cubic MnPd2Li (No. 225), (110) facet, 6.4 Å thick film
functional: DFT (PBEsol)
spin polarisation near the Fermi level: 0.93 %
largest spin moment on one atom: 3.939 μB

1T-HfS2, two-dimensional structure, thickness of 2 layers
functional: rev-vdW-DF2
hole mass (harmonic mean over directions): 0.256 m_e